Calculated properties

Hf2TlC MAX phase, thallium-site indium, substituted fraction x = 1/8 by r2SCAN → near-Fermi-level density of states (DOS, window half-width ≈ 0.4 eV) 0.242 states/eV per atom
Mn3Ir [No. 221], neutral carbon in an interstitial position, 32-atom supercell by r2SCAN → near-Fermi-level density of states (DOS, window half-width ≈ 0.4 eV) 0.867 states/eV per atom, spin polarization near the Fermi level -20.38 %, cell spin magnetic moment 96.1 μ_B, maximum atom-resolved spin moment 4.049 μ_B
Ta2Mo3 [I4/mmm], neutral Mo vacancy (14-fold site), 25-atom cell by SOGGA → near-Fermi-level density of states (DOS, window half-width ≈ 0.4 eV) 0.723 states/eV per atom
RuO2 [No. 136], oxygen-site bromine, substituted fraction x = 1/16 by HSE06 → near-Fermi-level density of states (DOS, window half-width ≈ 0.4 eV) 0.240 states/eV per atom
WAl5 [P6322], V substituting for Al (site 1 of 3), 1 in 40 by HSE06 → near-Fermi-level density of states (DOS, window half-width ≈ 0.4 eV) 0.196 states/eV per atom
alpha-FeSO4, neutral oxygen monovacancy (2-fold site), 36-atom supercell by PBEsol (remark: doubtful: the cell isn't fully relaxed) → near-Fermi-level density of states (DOS, window half-width ≈ 0.4 eV) 0.428 states/eV per atom, spin polarization near the Fermi level -100 %, cell spin magnetic moment 24 μ_B, maximum atom-resolved spin moment 3.509 μ_B
Sc2ZrNi4Si4 [Immm], Ge substituting for Si (9-fold site), 25% Ge by WC → near-Fermi-level density of states (DOS, window half-width ≈ 0.4 eV) 0.518 states/eV per atom
Ta3W2Mo3 [R-3m] by vdW-DF → near-Fermi-level density of states (DOS, window half-width ≈ 0.4 eV) 0.560 states/eV per atom
CaIrGa3 [No. 107], neutral gallium monovacancy (5-fold site), 25-atom supercell by OFR2 → near-Fermi-level density of states (DOS, window half-width ≈ 0.4 eV) 0.469 states/eV per atom
Co2Al2Ge [No. 164], neutral germanium-on-aluminum antisite, 30-atom supercell by mBEEF → near-Fermi-level density of states (DOS, window half-width ≈ 0.4 eV) 0.556 states/eV per atom
Sr9Al8SnSi18 [No. 12], pair in the close arrangement by HSE06 → near-Fermi-level density of states (DOS, window half-width ≈ 0.4 eV) 0.155 states/eV per atom
CaMg8Al4 [No. 12] by AM05 → near-Fermi-level density of states (DOS, window half-width ≈ 0.4 eV) 0.404 states/eV per atom